Calculated properties

[PBEsol ΔSCF on r2SCAN+rVV10 geometries] aminated (001) surface of monoclinic HfO₂ with 3.8 bridging NH₂ and 3.8 bridging OH groups per nm², surface Hf atom (bonded to 5 O and N, and to Cl of the adsorbate; 1.2 Å below the adsorbate-free surface's top heavy atom) beside reacted HCl (split into Cl (on Hf) and H (on O)), at a coverage of 0.95/nm² (remark: its lab check passed, but had no case like this; the surface is metastable, as it has a lower form; its calibration, in a metal, may not carry over; other products may be lower; less sure for a transition metal in a compound): Hf 4f7/2 core-level binding energy (CLBE, from the surface's pre-adsorption vacuum level, aligned to one measured peak) = 20.58 eV